Task: estimate the HSE result for C<sub>2</sub>H<sub>6</sub>SeSCl<sub>2</sub> (P2<sub>1</sub>).
Answer: calculated minimum vertical gap between the valence and conduction bands 3.88 eV

Task: estimate the HSE result for perovskite CrO<sub>3</sub>Tl.
Answer: calculated minimum vertical gap between the valence and conduction bands 1.87 eV, density ρ 9.24 g cm⁻³ and ΔE vs. competing phases 36 meV atom⁻¹

Task: estimate the HSE result for Ag<sub>3</sub>F<sub>6</sub>Sr (Cmmm).
Answer: calculated minimum vertical gap between the valence and conduction bands 1.43 eV

Task: estimate the HSE result for GaGeO<sub>3</sub> (P-31m).
Answer: calculated minimum vertical gap between the valence and conduction bands 4.03 eV

Q: What does HSE give for Pb<sub>3</sub>SiTe<sub>4</sub> (Pm-3m)?
A: The calculated minimum vertical gap between the valence and conduction bands is 0.45 eV.

Q: What does HSE give for AsInTeZn (R3m)?
A: The calculated minimum vertical gap between the valence and conduction bands is 1.02 eV.

Q: What does HSE give for AlS<sub>4</sub>Se<sub>4</sub>Ti<sub>4</sub> (F-43m)?
A: The calculated minimum vertical gap between the valence and conduction bands is 1.25 eV.

Q: What does HSE give for Cr<sub>3</sub>La<sub>2</sub>MoO<sub>12</sub>Sr<sub>2</sub> (C2/m)?
A: The calculated minimum vertical gap between the valence and conduction bands is 1.47 eV.

Q: What does HSE give for I<sub>3</sub>NaO<sub>8</sub> (P-4)?
A: The calculated minimum vertical gap between the valence and conduction bands is 4.72 eV.

Q: What does HSE give for Li<sub>2</sub>O<sub>11</sub>Ta<sub>4</sub> (R-3c)?
A: The calculated minimum vertical gap between the valence and conduction bands is 5.18 eV.

Q: What does HSE give for GaAlSb2 (P-4m2)?
A: The calculated minimum vertical gap between the valence and conduction bands is 1.22 eV and the calculated electronic band gap E<sub>g</sub> with SOC included is 0.84 eV.

Q: What does HSE give for Cs3Mg2H7 (I4/mmm)?
A: The calculated minimum vertical gap between the valence and conduction bands is 4.45 eV.